Computed values

optB88-vdW//rev-vdW-DF2 run on surface reaction EtCpH(ads) → EtCp(ads) + H(ads) on Ir(100), EtCpH: 1-ethylcyclopentadiene (remark: the same calculation in rev-vdW-DF2 missed its lab check) finished: activation barrier from the adsorbed reactant = 0.40 eV, energy of the transition state relative to the gas-phase reactant = -2.63 eV
RPBE on r2SCAN+rVV10 geometries run on 1H-WSe2 monolayer, free-standing, with two side-by-side Se vacancies in the upper Se plane and one Cs atom (remark: not checked against measurements) finished: barrier to pass through the sheet from where it lands (from above) = 10.19 eV, barrier to pass through the sheet from where it lands (from below) = 9.83 eV
r2SCAN+rVV10 run on TiO2-terminated tetragonal SrTiO3 (001), originally clean, after adsorbing 9.9 HCl per square nanometre, 1.21 nm² surface cell (remark: a rebuilt layer, which a real surface needn't reach; from a provisional projection) finished: mean Cl-Sr ICOHP (added Cl bonded to 1 H and 1 Sr) = -0.88 eV, mean Cl-Sr bond order ICOBI (added Cl bonded to 1 H and 1 Sr) = 0.12, mean Cl-H ICOHP (added Cl bonded to 1 H and 1 Sr) = -6.79 eV, mean Cl-H bond order ICOBI (added Cl bonded to 1 H and 1 Sr) = 0.78
ωB97M-V//ωB97X-D3(BJ) run on the reactant complex of the gas-phase protolysis RuCl4 + N2H4 → Ru(NH2NH)Cl3 + HCl, singlet (remark: not checked against measurements; a ground state's spin is unsure) finished: enthalpy at 298 K relative to the separated reactants = -125.7 kJ/mol
HSE06 ΔSCF on r2SCAN geometries run on α-Al2O3 [R-3c], Ca on Al's site next to Si on Al's site, charge -2, atom: Si with 3 O at 1.67 to 1.74 Å, part of the defect (remark: such values missed their lab check; the frozen core may make Si's shifts 10 to 20% too large) finished: core-level Si 2p binding-energy shift (relative to Si on Al's site at charge +1) = -3.81 eV
ωB97M-V//r2SCAN+rVV10 run on HBr adsorbed on fluorinated hexagonal La2O3(0001) with 15.0 F per nm², coverage 0.83 per nm², reacted: split into Br (on La) and H (on F), 1 Br-H bond opened (remark: not checked against measurements; one of several forms of this termination; the surface is metastable, as it has a lower form; other products may be lower) finished: reactive adsorption energy from the gas (negative if exothermic) = -0.50 eV
DD-RSH-CAM run on ordered Mg0.75Cd0.25Te [P-43m], Mo interstitial (Mo_i), atomically ordered alloy (remark: a lower state may be missing; the guest may have taken a host atom's site; a further charge may be stable; this method missed its lab check) finished: lowest stable charge = -1 e
harmonic transition-state theory on rev-vdW-DF2 run on the reaction Ru(dmbd)(CO)3* → Ru(CH3C(CH2)C(CH2)CH2)(CO)3* + H* on Ru(10-15) precovered with 1.2 dmbd per nm², 1.69 nm² cell, dmbd: 2,3-dimethylbutadiene (remark: this method missed its lab check on clean surfaces' barriers; an adsorbed state may be short-lived; may be too fast, as any rise to the separated fragments isn't counted) finished: log10 of the forward rate constant in s⁻¹ (200 °C) = 4.1, log10 of the forward rate constant in s⁻¹ (300 °C) = 5.3, log10 of the forward rate constant in s⁻¹ (400 °C) = 6.1
harmonic transition-state theory on r2SCAN+rVV10//rev-vdW-DF2 run on bimolecular surface reaction of WF6 and AlH2 adsorbates to WF5 and AlH2F adsorbates on the (110) face of tungsten (remark: the same calculation in rev-vdW-DF2 missed its lab check on barriers; an adsorbed state has a lower form, perhaps behind a barrier; the path may rise further; only an estimate, as no saddle converged) finished: log10 of the forward rate constant in s⁻¹ (200 °C, per site at unit coverages) = -2.6, log10 of the forward rate constant in s⁻¹ (300 °C, per site at unit coverages) = 0.0, log10 of the forward rate constant in s⁻¹ (400 °C, per site at unit coverages) = 1.9
ωB97M-V//ωB97X-D3(BJ) run on reactant complex of the gas-phase abstraction TaH3Cp2 + Cl → TaH2Cp2 + HCl, spin doublet (remark: not checked against measurements; strong spin-orbit coupling is left out) finished: enthalpy at 298 K relative to the separated reactants = -25.6 kJ/mol
PBEsol ΔSCF on r2SCAN+rVV10 geometries run on bare Rh(111), Cl atom (bonded to 3 Rh of the surface) of reacted NbCl5 (split into Cl4Nb (on Rh) and Cl (on Rh)), coverage 1.01 per nm² (remark: not checked against measurements; other products may be lower) finished: core-level Cl 2p3/2 binding-energy shift (relative to Cl bonded to Nb in gaseous NbCl5, a mean over 5 such atoms, after adding the adsorbate-free surface's work function) = -1.82 eV
HSE run on monoclinic Ga2O3, Pd dopant on a Ga site (Pd_Ga), charge -1, spin 1, on the Ga site with 6 O at a mean 2.00 Å, about Cs symmetry, nucleus: Ga with 6 O at 1.95 to 2.10 Å, 3.1 Å from the atom with the most spin, mean of 2 alike (remark: the isotropic part lacks core polarization) finished: principal ⁶⁹Ga hyperfine value (smallest in size) = -8.87 MHz, principal ⁶⁹Ga hyperfine value (middle in size) = -9.81 MHz, principal ⁶⁹Ga hyperfine value (largest in size) = -10.0 MHz